Formula; Space group; System; Theory; Remark; Result
tetragonal Sc5Sb4S; I4/m, No. 87; -; PET-OMat-S (machine-learned potential); without LO-TO splitting; maximum zone-center phonon frequency (no LO-TO splitting) 237 1/cm
PbSi4O9; P-6c2; -; DFT (PBEsol); -; conduction-band effective mass 0.92 m_0
rhombohedral BaPb2Nb2O8; R3m, No. 160; -; hybrid DFT (HSE06); -; calculated Eg (direct) 5.133 eV
trigonal CaRhO6Br; P312, No. 149; -1.2% biaxial strain in the (0001) plane; hybrid DFT (HSE06); -; "lattice parameter along the a axis 4.951 Å; lattice parameter c 5.086 Å; mass density 4.904 g/cm³; minimum first-shell distance around Ca 2.359 Å; longest Ca bond length in the first coordination shell 2.359 Å; strain perpendicular to the (0001) plane 1.050 %"